DFT results

At the r²SCAN+D3(BJ) level, Br substituting for Se in Pt5S8Se2 in P-3m1 (1 in 6) shows an energy of substitution of 0.58 eV.
According to r²SCAN+SOC, a Zn substitutional on Pt (site 1 of 2) in intermetallic V$_{5}$RhPt$_{4}$ in P4/mmm, #123 (25% Zn substitution) has an average DOS within approximately ±0.4 eV of the Fermi level of 0.787 states/eV per atom.
According to HISS, a (101) slab of Au$_{2}$SiTe$_{4}$ in I-42m, #121 (15.6 Å thick) has a calculated band gap of 0.00 eV.
At the DFT-r2SCAN level, a Bi substitutional on Sn in SnSe (tin selenide) in I4/m, #87 (substituted fraction x = 1/12) shows a cell parameter a of 11.71 Å, a lattice constant c of 3.904 Å, an average distance from the dopant site to its 4 nearest neighbors of 2.856 Å and a relative change in volume per atom of -2.136 %.
At the DFT-PBEsol level, a neutral Nb antisite on the Rh site in intermetallic Nb$_{6}$FeRh in Pm-3, #200 (32-atom supercell, elemental reference states) shows a formation enthalpy of 1.63 eV.
At the HSE06+D3 level, a sheet of RhSbSe$_{4}$ in C2/m, #12 (4L) shows a calculated lowest direct band-gap energy E$_{dir}$ of 1.435 eV.
At the DFT-r2SCAN level, a (001) slab of ordered Mg$_{0.5}$Zn$_{0.5}$S in Pnma, #62 (20.6 Å thick) shows a calculated band gap of 2.81 eV.
At the DFT-PBEsol level, a (100) slab of CaAl$_{2}$Se$_{4}$ (calcium aluminum selenide) in I422, #97 (3.7 Å thick) shows a surface formation energy of 0.22 J/m^2.
According to DFT-r2SCAN, a (110) slab of L21-AlNi$_{2}$Ti (6.2 Å thick) has an average DOS within approximately ±0.2 eV of the Fermi level of 0.547 states/eV per atom.
According to DFT (LDA), RaCd$_{2}$P$_{2}$ (radium cadmium phosphide) in P-3m1, #164 has a calculated largest energy gap near the Fermi level of 0.337 eV and a calculated energy gap between occupied and unoccupied states of 0.337 eV.
According to mBEEF, a neutral W monovacancy in ordered W$_{0.125}$Mo$_{0.875}$ in P4/mmm, #123 (supercell of 32 atoms, under tungsten-rich conditions) (remark: doubtful: it includes the strain energy of another functional's geometry) has a formation enthalpy of 3.30 eV.
At the DFT-r2SCAN level, Sr$_{2}$NiF$_{6}$ (strontium nickel fluoride) in P-3m1, #164 shows a bulk elastic modulus of 92 GPa.
According to DFT-HSE06, Ba$_{3}$AlO (barium aluminum oxide) in Pm-3m, #221 has a V/N of 32.8 Å^3/atom.
At the DFT-r2SCAN level, Ca substituting for Sr in SrPtPd2As in C2/m (1 in 6) shows a cell parameter a of 8.368 Å, a lattice constant b of 8.368 Å, a lattice constant c of 5.546 Å, an average distance from the dopant site to its 16 nearest neighbors of 3.310 Å and a relative change in volume per atom of -0.847 %.
At the SevenNet-0 (machine-learned potential) level, intermetallic CoCuIn$_{3}$ in P3m1, #156 (remark: without LO-TO splitting) shows a highest optical phonon frequency at Γ of 190 cm^-1.
According to HSE12, Ge substituting for O (site 2 of 2) in Cu4O3 in I41/amd (8.33% Ge) has an average DOS within approximately ±0.4 eV of the Fermi level of 0.000 states/eV per atom, a net magnetic moment of the simulation cell (spin only) of 6 μ_B and a highest spin magnetic moment among all atomic sites of 0.760 μ_B.
At the DFT (LDA) level, the (110) surface of Ta2Mo in I4/mmm (11.3 Å film) shows an electron work function of 4.49 eV.
According to MS-PBEl, a Ca substitutional on Ba in Ba$_{2}$SrMgO (barium strontium magnesium oxide) in P4/mmm, #123 (substituted fraction x = 1/12) has an average DOS within approximately ±0.4 eV of the Fermi level of 0.731 states/eV per atom.
At the DFT-HSE06 level, a (101) slab of intermetallic HfTa$_{4}$Nb$_{5}$ in P4/mmm, #123 (12.9 Å thick) (remark: doubtful: it includes the strain energy of another functional's geometry) shows a surface formation energy of 2.34 J/m^2.
According to DFT-PBEsol, a Ge substitutional on Au in intermetallic TiAu$_{2}$ in I4/mmm, #139 (substituted fraction x = 1/18) has an average DOS within approximately ±0.4 eV of the Fermi level of 0.736 states/eV per atom, a spin polarization P close to the Fermi level of 13.96 %, a net magnetic moment of the simulation cell (spin only) of 3.14 μ_B and a highest spin magnetic moment among all atomic sites of 0.574 μ_B.
According to BEEF-vdW, Sc$_{25}$Cd$_{2}$N$_{27}$ (scandium cadmium nitride) in R-3m, #166 (distant dopant pair) has an average DOS within approximately ±0.4 eV of the Fermi level of 0.222 states/eV per atom.
At the DFT-PBEsol level, CsNiCl3-type CoRbCl$_{3}$ shows a V/N of 23.8 Å^3/atom.
According to DFT-r2SCAN, intermetallic Fe$_{4}$CoNi$_{7}$ in P-1, #2 has an average DOS within approximately ±0.4 eV of the Fermi level of 0.743 states/eV per atom, a spin polarization P close to the Fermi level of -63.31 % and a highest spin magnetic moment among all atomic sites of 3.062 μ_B.
According to PET-OMat-S (machine-learned potential), a S substitutional on Se (3-fold site) in Sb$_{8}$Se$_{3}$ in C2/m, #12 (substituted fraction x = 1/9) (remark: doubtful: it includes the strain energy of another functional's geometry) has an energy of substitution of 0.17 eV.